DFT results

With r²SCAN, we obtain for an O atom (bonded to 1 In and 2 Ga; 3.11 Å from the defect) at an O vacancy holding one H (charge -1; as H on metal; the missing O was bonded to 1 In and 3 Ga; nearest metals In at 2.0 Å, Ga at 2.1 Å, Ga at 2.2 Å, Ga at 2.4 Å and Ga at 3.2 Å) in amorphous In-Ga oxide (In:Ga = 1:2) (remark: such values missed their lab check; a learned potential made the glass; metals trap two of the electrons, and in HSE06 such forms are almost never as stable as charge +1) a quadrupole coupling C_Q of ¹⁷O of 4.57 MHz and a field-gradient asymmetry η of 0.31.
Calculations on a defect pair of Ti substituting for Ga and a missing Ga atom ($\mathrm{Ti_{Ga}}$–$\mathrm{V_{Ga}}$) in beta-gallium(III) oxide in C2/m (charge 0, spin 1, on the Ga site with 4 O at a mean 1.84 Å and the Ga site with 4 O at a mean 1.84 Å, about C2h symmetry, nucleus: Ga with 4 O at 1.83 to 1.88 Å, 3.25 Å from the atom with the most spin, mean of 4 alike) with r2SCAN on HSE06 geometries (remark: the isotropic part lacks core polarization; in a test radical the isotropic part was over 25% off the all-electron value) yield an isotropic ⁶⁹Ga hyperfine coupling a of -1.77 MHz and an axial ⁶⁹Ga hyperfine coupling b (A∥ = a + 2b) of 0.20 MHz.
With r²SCAN, we obtain for N substituting for Si ($\mathrm{N_{Si}}$) in zinc-blende Si$_{0.5}$Ge$_{0.5}$ (ordered alloy, ground-state structure in each charge state) (remark: not checked against measurements) a relaxation volume (charge +1, Fermi level at the valence band top) of -20.2 Å³, a relaxation volume (charge +1, Fermi level at the conduction band bottom) of -23.0 Å³, a slope of the formation energy with tensile biaxial strain in the (001) plane (charge +1, Fermi level at the valence band top) of 138 meV/% and a slope of the formation energy with tensile strain under uniaxial stress along [110] (charge +1, Fermi level at the valence band top) of 67 meV/%.
With HSE06, we obtain for O on As's site in free-standing monolayer arsenene (buckled honeycomb) (remark: such sites, shapes and spins missed their lab check) a net spin moment (charge +1) of 0.0 μB, a distance from the O atom to its nearest neighbour, As (charge +1) of 2.02 Å, a Bader charge of the O atom (charge +1) of -1.14 e, a net spin moment (charge 0) of 1 μB, a distance from the O atom to its nearest neighbour, As (charge 0) of 1.84 Å and a Bader charge of the O atom (charge 0) of -1.19 e.
With B2GP-PLYP-D3(BJ)//ωB97X-D3(BJ), we obtain for the gas-phase dissociative ionization e⁻ + Zn(NEt2) → Zn⁺ + NEt2 + 2 e⁻ (remark: not checked against measurements) a thermochemical threshold energy at 0 K of 9.78 eV.
Calculations on 1T-HfS$_2$ (monolayer, free-standing), defect: Pd adatom with HSE06 (remark: such values missed their lab check) yield a transition level above valence band (+1/0) of 0.24 eV, a transition level below conduction band (+1/0) of 1.94 eV and a transition level relative to the vacuum level (+1/0) of -6.81 eV.
With r²SCAN, we obtain for an O atom (bonded to 1 In, 1 Ga and 1 Zn at 1.82 to 2.09 Å) in underdense amorphous InGaZnO$_4$ of density 5.24 g/cm³ (sample 7, generated by quenching, no defect introduced) (remark: such values missed their lab check; a learned potential made the glass) a quadrupole coupling C_Q of ¹⁷O of 4.08 MHz and a field-gradient asymmetry η of 0.48.
Calculations on the reaction O-H* + O-ZnEt* → (O)2Zn* + C2H6 (later ligand exchange; following O-H* + ZnEt2 → O-ZnEt* + C2H6; the grafted Zn is bonded to one O and two OH of the surface) on hydroxylated α-Al$_2$O$_3$(0001) with 15.3 bridging OH/nm² (surface supercell of 1.37 nm²) with r2SCAN+rVV10 yield a length of the new Zn-O bond in the product of 1.81 Å.
Calculations on HfOs2 in P63/mmc (r2SCAN structure) with LAK + Boltzmann transport with a constant relaxation time (remark: the same calculation in r2SCAN missed its lab check on Hall coefficients for a constant mean free path) yield an ordinary weak-field Hall coefficient at 295 K (negative if electron-like) (field along a) of 2.85 ×10⁻¹⁰ m³/C, an ordinary weak-field Hall coefficient at 295 K (negative if electron-like) (field along c) of -8.05 ×10⁻¹⁰ m³/C and an ordinary weak-field Hall coefficient at 295 K (negative if electron-like) (averaged over directions) of -0.785 ×10⁻¹⁰ m³/C.
With scalar-relativistic r2SCAN, we obtain for the Ti + Zr system (two neutral atoms in free space) (lowest-energy spin-unrestricted solution found) a net number of unpaired spins (1.8 Å apart) of 2 and a net number of unpaired spins (2 Å apart) of 2.
Calculations on the gas-phase reaction Zr(OMe)4 + H2S → Zr(OMe)3(SH) + MeOH with r2SCAN-D4//PBE0-D3(BJ) (remark: not checked against measurements) yield a reaction enthalpy at 298 K of 32.6 kJ/mol.
With rev-vdW-DF2, we obtain for Al(C$_2$H$_5$)$_3$I* → Al(C$_2$H$_5$)$_3$* + I* on the Al-terminated Al$_3$Ti(110) surface (remark: this method missed its lab check; only an estimate, as no saddle converged; a reactant or product has no intact minimum) an activation barrier from the adsorbed reactant of 0.32 eV.
Calculations on Au1 In1 La1 in P$\bar{6}$2m (r2SCAN-optimized geometry) with LAK + Boltzmann transport with a constant mean free path (remark: the same calculation in r2SCAN missed its lab check; so anisotropic that a polycrystal's value can lie far from the mean) yield an ordinary weak-field Hall coefficient at 295 K (negative if electron-like) (field along a) of 3.97 ×10⁻¹⁰ m³/C, an ordinary weak-field Hall coefficient at 295 K (negative if electron-like) (field along c) of 14.5 ×10⁻¹⁰ m³/C and an ordinary weak-field Hall coefficient at 295 K (negative if electron-like) (averaged over directions) of 7.48 ×10⁻¹⁰ m³/C.
Calculations on the reaction SnH4(g) → SnH3* + H* (dissociative adsorption) at neighbouring atoms of two dimers in one row (bare Si and bare Si) on clean (001) surface of silicon with 2×1 periodicity (surface supercell of 2.36 nm²) with r2SCAN+rVV10 (remark: not checked against measurements; a state with two lone dangling bonds may have a lower, spin-polarized form) yield a reaction energy (from the separated reactants to the product) of -2.47 eV.
With ωB97M-V/SMD//B3LYP-D4 with 12 explicit outer waters, we obtain for the ligand exchange reaction [Fe(H$_2$O)$_6$]³⁺ + CH$_2$N$_5$⁻ → [Fe(CH$_3$N$_5$)(OH)(H$_2$O)$_4$]²⁺ + H$_2$O in water (ligand, in any protonation state: 5-aminotetrazolate) (remark: this method missed its lab check; the method's mean absolute error on like measurements is 1.8 log units) a log10 of the binding constant at 25 °C of 6.4 and a standard Gibbs energy of reaction at 25 °C of -36.3 kJ/mol.
Calculations on tricarbonyl(trimethylenemethane)ruthenium adsorbed on a full inhibitor layer of 3-hexyne (bound by hexyne → C6H9* + ½ H2; 2.8 per nm²) on pristine (100) surface of TiN (supercell area of 1.78 nm²) with r2SCAN+rVV10 (remark: not checked against measurements; its electronic state is in doubt) yield a molecular adsorption energy (negative if bound) of -0.59 eV.
Calculations on an O atom (bonded to 3 In and 1 Zn; 3.43 Å from the defect) at an O vacancy (charge 0; the missing O was bonded to 3 In; nearest metals In at 2.0 Å, Zn at 2.2 Å, In at 2.4 Å, In at 2.5 Å and In at 2.9 Å) in amorphous In-Ga-Zn oxide (In:Ga:Zn = 5:1:3) with LAK on r2SCAN geometries (remark: such values missed their lab check; a learned potential made the glass; the structure isn't a minimum in HSE06; it may ionize in a larger cell) yield a quadrupole coupling C_Q of ¹⁷O of 1.19 MHz.
With harmonic transition-state theory on RPBE//rev-vdW-DF2, we obtain for the reaction (Cp)* → cyclo[CCHCHCHCH]* + H* on Si-terminated IrSi(011) (axes b < a < c) a log10 of the forward rate constant in s⁻¹ (200 °C) of 2.8, a log10 of the forward rate constant in s⁻¹ (300 °C) of 4.7, a log10 of the forward rate constant in s⁻¹ (400 °C) of 6.1 and a log10 of the backward rate constant in s⁻¹ (300 °C, per site at unit coverages) of 6.9.
Calculations on the aqueous reaction Si(CH3)2(NH2)(NHSiH3) + H3PO4 → Si(CH3)2(NH2)(OP(O)(OH)2) + SiH3(NH2) (undissociated molecules at 1 mol/L in pure water, no explicit solvent) with ωB97M-V/SMD//B3LYP-D4 (remark: checked against only a few measurements) yield a Gibbs energy of reaction at 25 °C of -75.4 kJ/mol and an electronic energy of reaction of -90.4 kJ/mol.
Calculations on the initial uptake of SnCl4 with no inhibitor on Si(100)-(2×1), with one H on each dimer atom versus amorphous SiO2 with 4.1 OH per nm² (precursor at 10 Pa) with transition-state theory on r2SCAN+rVV10 (no better than guessing on published processes) (remark: this method missed its lab check on sticking probabilities; first steps on ideal surfaces, not a film's selectivity; one patch of a glass that a learned potential made; the limits are for a further step that takes 1 s or no time; the slab has a lower form; this approach missed its lab check on selectivity; uptake on H-terminated Si may be too low; uptake on SiO2 may be too low) yield a lower limit of log10 of the uptake rate on H-terminated Si over that on SiO2 (250 °C) of -9.6, a lower limit of log10 of the uptake rate on H-terminated Si over that on SiO2 (400 °C) of -7.4, a lower limit of log10 of the uptake rate on H-terminated Si over that on SiO2 (550 °C) of -7.5, a upper limit of log10 of the uptake rate on H-terminated Si over that on SiO2 (250 °C) of -6.2, a upper limit of log10 of the uptake rate on H-terminated Si over that on SiO2 (400 °C) of -4.7 and a upper limit of log10 of the uptake rate on H-terminated Si over that on SiO2 (550 °C) of -3.7.
Calculations on the gas-phase dissociative ionization e⁻ + HfCp2(OH) → HfCp(OH) + Cp⁺ + 2 e⁻ with r2SCAN-D4//ωB97X-D3(BJ) (remark: not checked against measurements) yield a thermochemical threshold energy at 0 K of 12.57 eV.
With rev-vdW-DF2, we obtain for an ordered monolayer of the thiol C8H18S (R-SH → RS* + ½ H2, R = octyl) on Ag(111) (clean surface) (molecular coverage 4.63 nm⁻², 1 per periodic cell) (remark: this kind of calculation missed its lab check; without the metal adatoms that real thiolates bind; such tilts were far too large) a tilt of the tails from the surface normal of 36 degrees.
Calculations on Mg and Hf co-doped wurtzite Al$_{0.67}$Sc$_{0.33}$N (4.17% and 4.17% of cation sites, respectively) (fully relaxed Al$_{28}$Sc$_{16}$Hf$_2$Mg$_2$N$_{48}$ supercell, one special quasi-random structure) with LDA yield a static permittivity perpendicular to c (at fixed strain) of 9.98 and a static permittivity along c (at fixed strain) of 14.81.
Calculations on the aqueous cleavage of the Ga-O bond of Ga(OH)2(H2O)-OIn(OH)2(H2O) (a cluster model of an oxide of In, Ga, Zn or Sn, such as IGZO or ITO) by oxalic acid (1 M etchant, 3 more waters treated explicitly, bond from the metal to the incoming group forms first) with LC-ωPBE-D3(BJ)/SMD//B3LYP-D4 (remark: this method missed its lab check; includes the metal's uptake of water; the metal may hold too few waters; forms with a further bridge, which can be much lower, were left out) yield a Gibbs energy of the product complex relative to the separated reactants (25 °C) of -25.9 kJ/mol.
With r2SCAN+rVV10, we obtain for the etch step HBr(g) → Br (on 1 Cu) + H (on 1 O) (HBr splitting its H-Br bond, starting over Cu and O) on bare Cu2O(111) (1.24 nm² cell) (remark: not checked against measurements; no saddle was found; the surface is metastable, as it has a lower form) an activation barrier (from the start of the path) of 0.00 eV.
Calculations on the reaction ZrCl(NH$_2$)$_2$(g) + e⁻ → ZrCl(NH$_2$)⁻(g) + NH$_2$(g) with CCSD(T)//ωB97X-D3(BJ) (remark: not checked against measurements) yield a thermochemical threshold energy at 0 K of 3.50 eV.
Calculations on Si-C bond breaking by aqueous F⁻ etchant on SiC or SiCO (both represented by the Si(OH)$_3$-C(SiH$_3$)$_3$ cluster) (explicit solvation by 3 further H2O, 1 mol dm⁻³ etchant, by an associative mechanism) with ωB97M-V/SMD//B3LYP-D4 (remark: this method missed its lab check) yield an electronic energy of the reactant complex relative to the separated reactants of -66.0 kJ/mol, an electronic energy of the first transition state relative to the separated reactants (Si-F forms) of -32.9 kJ/mol, an electronic energy of the intermediate relative to the separated reactants (adduct) of -46.6 kJ/mol, an electronic energy of the second transition state relative to the separated reactants (Si-C breaks and H transfer) of 13.2 kJ/mol and an electronic energy of the product complex relative to the separated reactants of -112.1 kJ/mol.
With r2SCAN+rVV10, we obtain for the reaction Si-C + NH3 → Si-NH2 + H-C of one molecule with one Si-C bond in non-crystalline SiOCN with 11 atom % H (represented by Si$_{40}$O$_{40}$N$_{18}$C$_{10}$H$_{14}$) (attack on Si bonded to 1 O and 3 C, cleaving one typical 1.84 Å bond to C that carries 2 H and 2 Si, at 105°, 109° and 114° to that bond) (remark: barely checked against measurements; the glass is a bond-switching model; other bonds change too; probably about 0.2 eV too low, to judge by coupled cluster on molecules; includes the molecule's move from another atom, where it may react more easily) an activation barrier (from the molecule's lowest state beside the bond) of 3.15 eV.
With r2SCAN on HSE06 geometries, we obtain for a vacancy of O in HfZrO4 in Pc (polar orthorhombic phase, Hf and Zr in alternate (001) planes, charge +1, spin 1/2, on the O site with 1 Hf and 2 Zr at a mean 2.11 Å, about C1 symmetry, nucleus: Zr with 6 O at 2.01 to 2.25 Å, 3.94 Å from the atom with the most spin) (remark: the isotropic part lacks core polarization; in a test radical the isotropic part was over 25% off the all-electron value) an axial ⁹¹Zr hyperfine coupling b (A∥ = a + 2b) of -8.29 MHz.
With r²SCAN, we obtain for hexagonal GaN (P63mc) in which Be substitutes for 1.39% of the Ga (dopant concentration 6.1×10²⁰ cm⁻³) (periodic dopants in the neutral charge state, lattice vectors of the r2SCAN-relaxed undoped host, spin-orbit effects omitted) (remark: not checked against measurements) a dopant scattering potential for holes (rms matrix element times cell volume, between states 0.40 Å⁻¹ apart and 0.08 eV from the band edge) of 45 eV Å³.
With HSE06 (relaxed in HSE06) + transition-state theory with r2SCAN prefactors, we obtain for O vacancy in amorphous In–Zn–O with a cation ratio In:Zn of 1:2 (sample-averaged value) (remark: a learned potential made the glass; not checked against measurements) a log10 of the defect's diffusivity in cm²/s (charge +2, at 100 °C) of -17.4, a log10 of the defect's diffusivity in cm²/s (charge +2, at 200 °C) of -14.0, a log10 of the defect's diffusivity in cm²/s (charge +2, at 300 °C) of -11.9 and a log10 of the defect's diffusivity in cm²/s (charge +2, at 400 °C) of -10.3.
With transition-state theory on r2SCAN+rVV10, we obtain for CF3C2H4SH adsorbed on bare (111) face of copper (cell footprint 0.88 nm², gas pressure set to 10 Pa) a log10 of the equilibrium fractional coverage by the intact molecule, ignoring reactions (250 °C) of -4.7.